Relaxed structures from a DFT study of the gas-phase protolysis RuF5 + (CH3)2NNH2 → Ru(CH3N(CH3)NH)F4 + HF

They can include metastable forms and fragments. Learned potentials proposed many of the starting structures.

A free molecule (2 C, 4 F, 7 H, 2 N and 1 Ru atoms, doublet), relaxed in ωB97X-D3(BJ):
16
pbc="F F F"
Ru 0.179 -0.683 2.06
C 0.112 -0.223 -2.095
H 0.271 -1.306 -2.185
H 0.996 0.308 -2.483
H -0.773 0.062 -2.682
N -0.104 0.124 -0.698
C -0.434 1.49 -0.313
H 0.432 1.964 0.17
H -0.722 2.034 -1.22
H -1.254 1.476 0.417
N 0.159 -0.754 0.222
H 0.387 -1.691 -0.119
F 1.985 -0.331 2.312
F 0.569 -2.55 1.802
F -0.19 1.153 2.452
F -1.612 -1.073 2.361

A free molecule (2 C, 4 F, 7 H, 2 N and 1 Ru atoms, quartet), relaxed in ωB97X-D3(BJ):
16
pbc="F F F"
Ru -0.675 0.942 1.805
C 1.391 -0.97 -0.617
H 1.138 -1.592 0.257
H 1.517 -1.601 -1.507
H 2.319 -0.419 -0.418
N 0.308 -0.02 -0.85
C -0.947 -0.523 -1.395
H -0.741 -1.082 -2.318
H -1.602 0.332 -1.595
H -1.424 -1.182 -0.652
N 0.254 1.116 -0.234
H 1.193 1.341 0.109
F -0.66 -0.935 1.737
F -0.728 2.773 2.048
F 1.071 0.896 2.474
F -2.414 0.923 1.156

The reactants' complex (2 C, 5 F, 8 H, 2 N and 1 Ru atoms, quartet), relaxed in ωB97X-D3(BJ):
18
pbc="F F F"
Ru -1.231 1.972 0.887
F -0.78 3.721 0.51
F -2.05 2.486 2.458
F 0.576 1.353 1.692
F -2.013 0.248 1.058
F -0.751 1.472 -0.868
C 1.683 -0.253 -0.804
H 1.969 0.495 -0.053
H 1.418 0.262 -1.735
H 2.508 -0.963 -0.978
N 0.511 -0.962 -0.325
C -0.401 -1.647 -1.219
H -1.418 -1.567 -0.809
H -0.372 -1.145 -2.192
H -0.112 -2.705 -1.331
N 0.367 -1.116 0.979
H 0.676 -0.265 1.5
H -0.58 -1.386 1.231
